Calculated properties

According to r2SCAN meta-GGA, Ge solute atom at an Al lattice site near the I2 SF on (0001) of AlN (space group P6_3mc) (charge +1) (remark: not checked against measurements) has a segregation energy (on the site nearest the fault plane, negative if bound, from the side of the polar fault on which the guest's energy is lower) of 0.227 eV and a segregation energy (on the lowest site near the fault, negative if bound, from the side of the polar fault on which the guest's energy is lower) of 0.003 eV.
According to PBEsol on r2SCAN geometries, W-site Be at the energy barrier top for 1/2[11-1] shear on (112) in W (space group Im-3m) (remark: not checked against measurements; the reference site may not be converged) has a segregation energy (on the site nearest the fault plane, negative if bound) of -0.942 eV.
At the r2SCAN meta-GGA level, Hf substituting for Al at the (110) antiphase boundary in AlRu (space group Pm-3m) (with a shift of 1/2[1-11], after sliding sideways from the ideal structure) (remark: not checked against measurements) shows a segregation energy (on the site nearest the fault plane, negative if bound) of -0.042 eV.
According to r2SCAN meta-GGA, V solute atom at an Zr lattice site near the I2 SF on (0001) of Zr (space group P6_3/mmc) (remark: not checked against measurements) has a segregation energy (on the site nearest the fault plane, negative if bound) of -0.109 eV and a segregation energy (on the lowest site near the fault, negative if bound) of -0.123 eV.
According to PBEsol on r2SCAN geometries, In_Zn at the inversion domain boundary with the IDB* structure on the (10-10) plane in OZn (space group P6_3mc) (charge +1) (remark: not checked against measurements) has a segregation energy (on the site nearest the fault plane, negative if bound) of 0.011 eV and a segregation energy (on the lowest site near the fault, negative if bound) of -0.028 eV.
At the r2SCAN meta-GGA level, Sb substituting for Si at the (110) stacking fault in MoSi2 (space group I4/mmm) (with a shift of 1/4[1-11]) (remark: not checked against measurements) shows a segregation energy (on the site nearest the fault plane, negative if bound) of 0.345 eV and a segregation energy (on the lowest site near the fault, negative if bound) of 0.039 eV.
At the PBEsol on rescaled r2SCAN geometries (VASP) level, one Hf atom in place of Si at a (4,4) stacking fault (quadruple Shockley type) on the (0001) plane of CSi (space group P6_3mc) (4H polytype, Zhdanov numbers counted towards the Si face, charge 0) (remark: not checked against measurements) shows a segregation energy (on the site nearest the fault plane, negative if bound, from the bulk's cubic site) of 0.200 eV and a segregation energy (on the lowest site near the fault, negative if bound, from the bulk's cubic site) of 0.010 eV.
At the RPBE on r2SCAN geometries level, Ga_Mo at the (112) CTB in Mo (space group Im-3m) (remark: not checked against measurements) shows a segregation energy (on the site nearest the fault plane, negative if bound) of -0.004 eV and a segregation energy (on the lowest site near the fault, negative if bound) of -0.144 eV.